DFT results

- ZrNiGe₂ [Pmn2₁], (010) in-plane biaxial strain of +2%: rSCAN mean density of states in a window of roughly ±0.2 eV centred on EF 0.417 states/eV per atom, strain energy per atom 7.670 meV/atom, direction-averaged in-plane stress σip (positive for tension) 3.693 GPa